First-principles data

Task: estimate the r2SCAN meta-GGA result for As in place of Si at the interface of SiO2 on Si(001), model with a dimer (1.69×10¹⁴ per cm²) (remark: includes band bending; an idealized interface; this method failed its lab check).
Answer: dopant-induced potential step at the SiO2/Si interface (positive when SiO2 bands rise relative to Si) -0.53 eV

Q: What does HSE06 hybrid DFT give for K as an interstitial at the interface of SiO2 on Si(110), abrupt model (1.59×10¹⁴ per cm²) (remark: another sort of site lies lower; a nearly equal site gives another shift; includes band bending; a lone dopant may differ; an idealized interface; this method failed its lab check)?
A: The dopant-induced potential step at the SiO2/Si interface (positive when SiO2 bands rise relative to Si) is -2.63 eV.

Q: What does r2SCAN meta-GGA give for Sb in place of Si at the interface of SiO2 on Si(111), abrupt model (0.65×10¹⁴ per cm²) (remark: a nearly equal site gives another shift; includes band bending; an idealized interface; this method failed its lab check)?
A: The dopant-induced potential step at the SiO2/Si interface (positive when SiO2 bands rise relative to Si) is -0.36 eV.